BaIn2Sb4 in Pnma; r²SCAN; electronic dielectric permittivity ε_el (r2SCAN meta-GGA) 20.21
BaCuLaS₃ in #62; r²SCAN; electronic dielectric permittivity ε_el (r2SCAN meta-GGA) 6.64
Cu₃IS in #4; r²SCAN; electronic dielectric permittivity ε_el (r2SCAN meta-GGA) 7.68
corundum-type Mg₄O₉Ta₂; r²SCAN; electronic dielectric permittivity ε_el (r2SCAN meta-GGA) 3.59
AgGeP₃Si in #9; r²SCAN; electronic dielectric permittivity ε_el (r2SCAN meta-GGA) 15.09
FNbO₄Zr in #9; r²SCAN; electronic dielectric permittivity ε_el (r2SCAN meta-GGA) 4.52
Cs2LiCl3 in Cmcm; r²SCAN; electronic dielectric permittivity ε_el (r2SCAN meta-GGA) 2.55
Mg4TiN4 in Cmcm; r²SCAN; electronic dielectric permittivity ε_el (r2SCAN meta-GGA) 5.21
BiGa₂S₄ in #126; r²SCAN; electronic dielectric permittivity ε_el (r2SCAN meta-GGA) 6.33
AlN₂Sc in #26; r²SCAN; electronic dielectric permittivity ε_el (r2SCAN meta-GGA) 5.37
Ca₄O₁₉Ta₆ in #197; r²SCAN; electronic dielectric permittivity ε_el (r2SCAN meta-GGA) 4.08
In5As3S3 in Cm; r²SCAN; electronic dielectric permittivity ε_el (r2SCAN meta-GGA) 8.11
AsBiMg₂O₆ in #63; r²SCAN; electronic dielectric permittivity ε_el (r2SCAN meta-GGA) 3.45
SrSi2 in Pnma; r²SCAN; electronic dielectric permittivity ε_el (r2SCAN meta-GGA) 11.99
Li₂PRbS₄ in #121; r²SCAN; electronic dielectric permittivity ε_el (r2SCAN meta-GGA) 3.83
Mg₂Te₃Zn in #9; r²SCAN; electronic dielectric permittivity ε_el (r2SCAN meta-GGA) 5.76
Cd₂O₁₄P₄Si in #15; r²SCAN; electronic dielectric permittivity ε_el (r2SCAN meta-GGA) 2.62
Al₃As₄In in #215; r²SCAN; electronic dielectric permittivity ε_el (r2SCAN meta-GGA) 8.98
Ag₂HgS₃SeSi in #7; r²SCAN; electronic dielectric permittivity ε_el (r2SCAN meta-GGA) 7.06
Cu₂In₂S₅Zn in #20; r²SCAN; electronic dielectric permittivity ε_el (r2SCAN meta-GGA) 7.81
CuAu-ordered Ga2AsP in P-4m2; r²SCAN; electronic dielectric permittivity ε_el (r2SCAN meta-GGA) 10.33
rock-salt OSr; r²SCAN; electronic dielectric permittivity ε_el (r2SCAN meta-GGA) 3.52; vs observed: electronic permittivity 3.46 (rocksalt)
CuGaTe₄Zn₂ in #121; r²SCAN; electronic dielectric permittivity ε_el (r2SCAN meta-GGA) 9.37
CdSSe₄Zn₄ in #44; r²SCAN; electronic dielectric permittivity ε_el (r2SCAN meta-GGA) 6.26
Ag₂In₂S₅Zn in #122; r²SCAN; electronic dielectric permittivity ε_el (r2SCAN meta-GGA) 6.40
Ba₇MgO₃₂Sn₁₂ in #8; r²SCAN; electronic dielectric permittivity ε_el (r2SCAN meta-GGA) 3.43
AsBO₇Zn₃ in #33; r²SCAN; electronic dielectric permittivity ε_el (r2SCAN meta-GGA) 3.40
ZnBe3Te4 in R3m; r²SCAN; electronic dielectric permittivity ε_el (r2SCAN meta-GGA) 7.11
Al₇BiO₄₈Si₁₆ in #1; r²SCAN; electronic dielectric permittivity ε_el (r2SCAN meta-GGA) 2.54
As₃Be₂Ge₂P in #5; r²SCAN; electronic dielectric permittivity ε_el (r2SCAN meta-GGA) 10.72
lisitsynite (BKO₆Si₂); r²SCAN; electronic dielectric permittivity ε_el (r2SCAN meta-GGA) 2.45
BaZnS2 in Pnma; r²SCAN; electronic dielectric permittivity ε_el (r2SCAN meta-GGA) 5.29